DFT results

Compound & System & Functional & Remark & Greatest height of the film's O beyond its outermost cations [Å] \\
\hline
RuAl(110)/FE-Hf$_{0.5}$Zr$_{0.5}$O$_2$(001) (Pca2_1)/RuAl(110) junction at zero bias (short circuit) & 8 cation planes thick, ordered alloy, CsCl-type RuAl strained to fit the film, abrupt single-domain model, polarization counted from cubic fluorite, with 1/2 O removed and 1/2 F added for each outermost cation at its top interface, polarized toward the top interface, at the interface that the polarization points toward & r2SCAN+rVV10 & not checked against measurements; the film reconstructed here & 0.63 \\
a shorted capacitor of polar (Pca21) HfO2 (111) between Ru(0001) electrodes & 6 cation planes thick, hcp Ru strained to fit the film, abrupt single-domain model, polarization counted from cubic fluorite, with 1/2 N added for each outermost cation at its top interface, polarized away from the top interface, at the interface that the polarization points away from & r2SCAN+rVV10 & not checked against measurements & 1.34 \\